Computed values

Crystal, System, Method, Remark, Result
"model ruthenium native oxide, disordered RuO₂ on Ru(0001), OH density 3.8 per nm²", "reaction [C4H9O3P]H* + Ru(EtCp)2 → [C4H9O3P]Ru(EtCp)* + EtCpH (Ru(EtCp)2 = bis(ethylcyclopentadienyl)ruthenium) at a full inhibitor layer of butylphosphonic acid (bound by BuPO3H2 + OH* → PC4H10O3* + H2O; 3.8 per nm²), less one molecule per cell,, lateral cell area 1.57 nm², under 10 Pa of gas", transition-state theory on r2SCAN+rVV10, "not checked against measurements; from a constrained structure, not a true saddle; one patch of a glass that a learned potential made; the reference layer relaxed to a lower form; with estimated vibrations", Arrhenius activation energy of the reaction from the adsorbed state at 250 °C 2.17 eV; base-10 logarithm of the Arrhenius A factor for reaction from the adsorbed precursor state in s⁻¹ at 250 °C 13.5; log10(k/s⁻¹) from the adsorbed state at 250 °C -7.4; log10 of the rate constant of the reverse reaction in s⁻¹ at 250 °C 3.2
a-HfO₂ with a surface OH coverage of 6.7 per nm², "reaction [C6H5O3P]H* + Hf(NMe2)4 → [C6H5O3P]Hf(NMe2)3* + HNMe2 (Hf(NMe2)4 = tetrakis(dimethylamido)hafnium) at a full inhibitor layer of phenylphosphonic acid (bound by PhPO3H2 + OH* → PC6H5O3* + H* + H2O; 3.3 per nm²), less one molecule per cell,, 1.19 nm² of surface per supercell", r2SCAN+rVV10, not checked against measurements; one patch of a glass that a learned potential made; the reference layer relaxed to a lower form, reaction energy from the separated reactants to the adsorbed products -2.10 eV; overall energy change of reaction from isolated reactants to isolated products -1.91 eV
(101) surface of α-cristobalite SiO₂ with 4.9 single Si-OH groups per nm², "HfCl4 adsorbed on a full inhibitor layer of (dimethylamino)trimethylsilane (bound by SiMe3(NMe2) + H* → SiC3H9* + C2H7N; 2.5 per nm²), less one molecule per cell,, lateral cell area 1.63 nm², under 10 Pa of gas", transition-state theory on HSE06-D3(BJ)//r2SCAN+rVV10, not checked against measurements; with estimated vibrations, "lg θ_eq for molecular adsorption at 250 °C, with no reactions considered -2.1"
"wz-CoO(0001) with 5.7 bridging OH nm⁻², as a model of the native oxide on cobalt", "(1-ethyl-1,4-cyclohexadiene)(ethylbenzene)ruthenium adsorbed, 1.40 nm² of surface per supercell", r2SCAN+rVV10, crowded by its periodic images, change in surface dipole moment per simulation cell upon adsorption (positive when its positive end faces outward) 0.40 e Å; shift in the adsorption energy due to zero-point vibrations 0.02 eV; harmonic ΔS of adsorption at 250 °C and 1 bar -202 J/(mol K)
amorphous Al2O3 with 7.2 F per nm², "reaction RuCp2 → Ru(C5H5)* + C5H5* (RuCp2 = bis(cyclopentadienyl)ruthenium), 1.11 nm² cell", ωB97M-V//r2SCAN+rVV10, r2SCAN+rVV10 missed its lab check on barriers; a lower path may exist; a structure isn't fully relaxed; one patch of a glass that a learned potential made; the slab has a lower form, E_a from the adsorbed state 3.27 eV; energy of the transition state with respect to the separated reactants 2.21 eV
bare TiN(100), "tricarbonyl(trimethylenemethane)ruthenium adsorbed on a full inhibitor layer of dichlorodimethylsilane (bound by SiMe2Cl2 → SiC2H6Cl* + Cl*; 1.7 per nm²), less one molecule per cell,, 1.78 nm² cell", r2SCAN+rVV10, not checked against measurements; its electronic state is in doubt, E_ads of the molecule (negative = bound) -1.14 eV
pristine Mo(110), "reaction [C4H9S]* + AlCl3 → Cl* + [C4H9S]AlCl2* at a full inhibitor layer of butanethiol (bound by BuSH → C4H9S* + ½ H2; 5.9 per nm²), less one molecule per cell,, 1.54 nm² of surface per supercell", rev-vdW-DF2//r2SCAN+rVV10, not checked against measurements; other bonds change too, reaction energy from the separated reactants to the adsorbed products -1.91 eV
pristine Ru(0001), "reaction CCTBA → Co2(CO)5(C6H10)* + CO* (CCTBA = dicobalt hexacarbonyl tert-butylacetylene) at a full inhibitor layer of aniline (bound by aniline → C6H6N* + ½ H2; 1.9 per nm²), lateral cell area 1.57 nm², under 10 Pa of gas", transition-state theory on r2SCAN+rVV10, "not checked against measurements; from a constrained structure, not a true saddle; other bonds change too; the top may be a constrained point on the way into the layer; with estimated vibrations", log10 of the rate constant of the reverse reaction in s⁻¹ at 250 °C -21.1
pristine Cu(110), "tricarbonyl(trimethylenemethane)ruthenium adsorbed on a full inhibitor layer of (dimethylamino)trimethylsilane (bound by SiMe3(NMe2) → SiC5H14N* + ½ H2; 1.9 per nm²), 1.08 nm² of surface per supercell", optB88-vdW//r2SCAN+rVV10, not checked against measurements, E_ads of the molecule (negative = bound) -0.82 eV
pristine W(110), "reaction [C5H14NSi]* + Si(OH)(OtBu)3 → OH* + [C5H14NSi]Si(OtBu)3* (Si(OH)(OtBu)3 = tris(tert-butoxy)(hydroxy)silane) at a full inhibitor layer of (dimethylamino)trimethylsilane (bound by SiMe3(NMe2) → SiC5H14N* + ½ H2; 2.0 per nm²), 1.48 nm² of surface per supercell", r2SCAN+rVV10, "not checked against measurements; from a constrained structure, not a true saddle", energy of the transition state with respect to the separated reactants 3.71 eV; E_a from the adsorbed state 4.56 eV